Calculated properties

Task: estimate the r²SCAN result for the (100) surface of Ir3Ta in #221 (L12 structure, 15.6 Å slab, relaxed in the 1×1 cell, cut between atomic planes 1.95 Å apart, with Ir and Ta outermost on one side and Ir on the other, on the side cut with Ir outermost, for the outermost Ir atom).
Answer: z − z_bulk (z along the outward surface normal) -0.12 Å, in-plane displacement from the bulk position 0.00 Å, QTAIM atomic charge -0.42 e and d_min(Ir-Ta) 2.625 Å

Q: What does r²SCAN give for the (0001) surface of CrSi2 in #180 (C40 structure, 18.9 Å slab, relaxed in the 1×1 cell, cut between atomic planes 2.10 Å apart, with Cr and Si outermost on both sides, for the outermost Si atom)?
A: The z − z_bulk (z along the outward surface normal) is 0.07 Å, the in-plane displacement from the bulk position is 0.05 Å, the QTAIM atomic charge is -0.20 e, the minimum Si-Si distance is 2.423 Å and the on-site magnetic moment m is 0.06 μB.

Task: estimate the GGA-PBEsol result for the B step (close-packed, with a triangular microfacet) on the (111) surface of Ni in #225 (unreconstructed, one layer high, from the vicinal (331) surface with terraces 5.0 Å wide, for the Ni atom with 7 neighbours within 2.94 Å).
Answer: z − z_bulk (z along the outward normal of the vicinal surface) -0.11 Å, average bond length change relative to bulk -1.8 %, ε_d − E_F (occupied states only) -1.68 eV and on-site magnetic moment m 0.74 μB

Task: estimate the r²SCAN result for the (10-14) surface of Al2O3 in #167 (corundum-type structure, 17.8 Å slab, relaxed in the 1×1 cell, a cut that shares one atomic plane's atoms between the two sides, with O outermost on both sides, for the O atom 0.77 Å below the outermost atom).
Answer: z − z_bulk (z along the outward surface normal) 0.01 Å, in-plane displacement from the bulk position 0.11 Å, QTAIM atomic charge -1.65 e and d_min(O-Al) 1.752 Å

Task: estimate the r²SCAN result for the (111) surface of FeAl in Pm-3m (16.4 Å slab, relaxed in the 1×1 cell, cut between atomic planes 0.82 Å apart, with Fe outermost on one side and Al on the other, on the side cut with Al outermost, for the Fe atom 2.41 Å below the outermost atom) (remark: a lower, probably false magnetic state was set aside).
Answer: z − z_bulk (z along the outward surface normal) 0.01 Å, in-plane displacement from the bulk position 0.00 Å, QTAIM atomic charge -1.98 e and d_min(Fe-Al) 2.415 Å

Task: estimate the r²SCAN result for the (101) surface of Al3Nb in #139 (D022 structure, 17.5 Å slab, relaxed in the 1×1 cell, cut between atomic planes 0.87 Å apart, with Al outermost on both sides, on one of the slab's two faces, for the Al atom 1.56 Å below the outermost atom) (remark: r2SCAN probably overstates the clean faces' magnetism).
Answer: z − z_bulk (z along the outward surface normal) 0.07 Å, in-plane displacement from the bulk position 0.04 Å, QTAIM atomic charge 0.32 e and minimum Al-Al distance 2.635 Å

Q: What does GGA-PBEsol give for the step along [0001] on the (10-10) surface of Co in #194 (unreconstructed, terrace ending in a close pair of planes, one layer high, from the vicinal (4-1-30) surface with terraces 8.6 Å wide, second lowest-energy edge termination in PBEsol, whose least coordinated atom is Co with 5 neighbours, mean over the Co atoms with 8 neighbours within 2.92 Å)?
A: The z − z_bulk (z along the outward normal of the vicinal surface) is -0.10 Å, the average bond length change relative to bulk is -1.4 %, the ε_d − E_F (occupied states only) is -2.08 eV and the on-site magnetic moment m is 1.78 μB.

Task: estimate the GGA-PBEsol result for a kink in the step along [011] on the (100) surface of Al in #225 (unreconstructed, from the vicinal (29 -5 3) surface with kinks 11.4 Å apart and terraces 10.3 Å wide, mean over the Al atoms with 7 neighbours within 3.41 Å).
Answer: z − z_bulk (z along the outward normal of the vicinal surface) -0.09 Å and average bond length change relative to bulk -1.3 %

Q: What does r²SCAN give for the (01-12) surface of NTa in #187 (WC-type structure, 16.3 Å slab, relaxed in the 1×1 cell, cut between atomic planes 0.42 Å apart, with N outermost on one side and Ta on the other, on the side cut with Ta outermost, for the Ta atom 2.41 Å below the outermost atom) (remark: r2SCAN probably overstates the clean faces' magnetism)?
A: The z − z_bulk (z along the outward surface normal) is 0.00 Å, the in-plane displacement from the bulk position is 0.01 Å, the QTAIM atomic charge is 1.67 e, the d_min(Ta-N) is 2.174 Å and the on-site magnetic moment m is 0.02 μB.

Q: What does r²SCAN give for the (111) surface of BN in #216 (18.8 Å slab, relaxed in the 1×1 cell, cut between atomic planes 1.56 Å apart, with B outermost on one side and N on the other, on the side cut with B outermost, for the N atom 2.49 Å below the outermost atom) (remark: may depend on the slab's thickness; the slab has begun to turn into another phase)?
A: The z − z_bulk (z along the outward surface normal) is 0.03 Å, the in-plane displacement from the bulk position is 0.00 Å, the QTAIM atomic charge is -2.26 e, the d_min(N-B) is 1.556 Å and the on-site magnetic moment m is 0.01 μB.

Q: What does r²SCAN give for the (0001) surface of NbSi2 in #180 (C40 structure, 19.7 Å slab, relaxed in the 1×1 cell, cut between atomic planes 2.19 Å apart, with Nb and Si outermost on both sides, for the outermost Si atom) (remark: r2SCAN probably overstates the clean faces' magnetism)?
A: The z − z_bulk (z along the outward surface normal) is 0.03 Å, the in-plane displacement from the bulk position is 0.12 Å, the QTAIM atomic charge is -0.41 e and the minimum Si-Si distance is 2.593 Å.

Q: What does GGA-PBEsol give for the step along [010] on the (100) surface of Pt in #225 (unreconstructed, one layer high, from the vicinal (301) surface with terraces 5.9 Å wide, for the Pt atom with 6 neighbours within 3.32 Å)?
A: The z − z_bulk (z along the outward normal of the vicinal surface) is -0.21 Å, the average bond length change relative to bulk is -3.4 % and the ε_d − E_F (occupied states only) is -2.46 eV.